DFT results

- SnZrO3 in R3m: r²SCAN (remark: without LO-TO splitting) highest-frequency Γ mode without LO–TO splitting 587 cm⁻¹
- CoRuCuAl in I-4m2: SevenNet-l3i5 (machine-learned potential) (remark: doubtful: it relaxed to a cell whose proportions differ from the given one's by over 8%) formation energy per atom -0.17 eV/atom
- TiNbN2 in P-6m2: SevenNet-l3i5 (machine-learned potential) wavenumber of the lowest-lying optical phonon at the Brillouin zone centre (negative if imaginary) 156.6 cm⁻¹
- tetragonal RbTi2CP in P4mm: PBEsol crystallographic density D_x 3.296 g/cc, average nearest-neighbor distance 2.340 Å, lattice constant a 4.038 Å, c-axis lattice parameter 6.927 Å, average first-shell bond length around the Rb site 3.000 Å